Within DFT (PBEsol), a (101) film of Pt4AgCu5 (about 8 Å thick ({501} on the underlying tetragonal axes), with Ni for the outermost Cu) is found to have a WF of 5.0 eV.

Within OFR2, the neutral Ga vacancy (9-fold site) in CaCoGa$_{6}$ (P4/mmm, tetragonal) (32-atom cell) is found to have a DOS within ~0.4 eV of E$_{F}$ of 0.469 states/eV per atom.

The (10$\bar{1}$0) face of silver aluminium oxide (AgAlO$_{2}$) (P6$_{3}$/mmc, hexagonal) (12.5 Å film) was studied in r²SCAN+SOC, where its calculated direct band gap equals 2.356 eV.

Within HSE06 hybrid DFT, LiAgCu$_{16}$ (C2/m, monoclinic) is found to have a DOS within ~0.4 eV of E$_{F}$ of 0.227 states/eV per atom and an enthalpy of mixing ΔH$_{mix}$ from the I4/mmm end members LiCu$_{8}$ and AgCu$_{8}$ of 0.917 meV per atom.

Within r2SCAN meta-GGA, Mn$_{3}$CuO$_{4}$ (Fmmm, orthorhombic) is found to have a mean atomic volume of 11 Å3/atom.

Within HSE06 hybrid DFT, LaCmCl$_{6}$ (P$\bar{6}$, hexagonal) is found to have a hole effective mass m$_{h}$* harmonically averaged over directions of 2.072 m₀, a largest on-site spin moment of 6.779 μB and an enthalpy of mixing ΔH$_{mix}$ relative to CmCl3 and LaCl$_{3}$ in the P63/m structure of 2.881 meV per atom.

Within r2SCAN meta-GGA, Fe$_{7}$Co$_{5}$Ni$_{2}$ (P4/mmm, tetragonal) is found to have an E$_{form}$ of -0.2 eV per atom.

Within r²SCAN+SOC, a substitutional Ta impurity at the Ca site in SrCaGaSi (Amm2, orthorhombic) (1 in 7) (remark: doubtful: it includes the strain energy of another functional's geometry) is found to have a substitutional energy of 2.9 eV.

Within DFT (PBEsol), a neutral H self-interstitial in LiF$_{2}$H (P6$_{3}$/mmc, hexagonal) (32-atom cell) (remark: doubtful: two programs disagree under PBEsol) is found to have a largest on-site spin moment of 0.370 μB.

Within r2SCAN meta-GGA, the (100) surface of CaIr2GaSi (P4/nmm) (6.2 Å film) is found to have a DOS within ~0.2 eV of E$_{F}$ of 0.375 states/eV per atom.

RuPt$_{3}$ (110) (P4/mmm, tetragonal) (3.9 Å film) was studied in r2SCAN meta-GGA (remark: doubtful), where its DOS within ~0.2 eV of E$_{F}$ equals 1.085 states/eV per atom.

Within DFT (PBEsol), neutral Zr on the Ag site in Zr$_{4}$Ag (I4/mmm, tetragonal) (25-atom cell, Zr-rich) is found to have a formation energy of 1.0 eV.

Au$_{4}$Ag$_{3}$Al (110) (P4/mmm, tetragonal) (6.3 Å film) was studied in r2SCAN meta-GGA, where its specific surface energy equals 1.0 J/m2.

La2Mo2O7 (I41/amd) was studied in HSE06 hybrid DFT, where its largest on-site spin moment equals 1.372 μB.

A two-dimensional crystal of CdI2-type hafnium(IV) selenide (4 layers) was studied in LDA+SOC, where its E$_{vac}$ − E$_{VBM}$ equals 5.5 eV.

Within MS1, a substitutional S impurity at the C site in LuB$_{2}$C (Pbam, orthorhombic) (1 in 8) is found to have a DOS within ~0.4 eV of E$_{F}$ of 0.184 states/eV per atom.

A substitutional Rh impurity at the Ga site in TlSe-type In$_{0.5}$Ga$_{0.5}$Te (I4/mcm, tetragonal) (1 in 8) was studied in PET-OMat-S (machine-learned potential), where its substitutional energy equals 1.5 eV.

Within r2SCAN meta-GGA, a substitutional Ni impurity at the Pd site (10-fold site) in CaPd$_{12}$ (P6/mmm, hexagonal) (1 in 36) is found to have a substitutional energy of -0.1 eV.

Within r2SCAN meta-GGA, Sc$_{4}$AgIn$_{2}$Ga (10$\bar{1}$0) (R$\bar{3}$m, rhombohedral) (7.0 Å film) is found to have a mean nearest-neighbour distance of 2.884 Å, a slab thickness d between the centres of the outermost atoms of 6.171 Å and a minimum atomic pair distance r$_{min}$ of 2.739 Å.

A neutral C interstitial in MgSc2CSb (P4/mmm) (30-atom cell) was studied in MS-PBEl, where its DOS within ~0.4 eV of E$_{F}$ equals 0.350 states/eV per atom.

Within r²SCAN+SOC, NbZnGa (P4/nmm, tetragonal) is found to have a mean atomic volume of 16 Å3/atom.

Within DFT (PBEsol), a slab model of the (100) surface of Ag$_{3}$Sn (about 9 Å thick ({11-20} on the underlying hexagonal axes)) is found to have a lattice parameter along the a axis of 5.019 Å, a lattice parameter b of 9.305 Å, a mean nearest-neighbour distance of 2.796 Å and a vertical height h between the lowest and highest atoms of 7.990 Å.

A two-dimensional crystal of Ga$_{2}$SnI$_{6}$ (R3, rhombohedral) (2 layers) was studied in rVV10 (remark: doubtful), where its m$_{e}$* equals 0.32 m₀.

Within TASK, La2FeAlO6 (I4/m) (remark: not the ground state) is found to have a largest on-site spin moment of 4.214 μB.